First-principles data

PBEsol on HSE06 geometries predicts that the C–La complex (C$_\text{O}$–La$_\text{Zr}$) in ordered Hf$_{0.5}$Zr$_{0.5}$O$_2$ (Pc, No. 7) (polar orthorhombic phase, Hf and Zr in alternate (001) planes, charge 0, spin 1/2, on the O site with 1 Hf and 2 Zr at a mean 2.11 Å, about C1 symmetry, nucleus: Zr with 7 O at 2.00 to 2.45 Å and 1 C at 2.18 Å, 2.18 Å from the atom with the most spin) has a ⁹¹Zr quadrupole coupling constant C$_Q$ of 74.1 MHz and a Voronoi spin population of the atom of 0.015 electrons.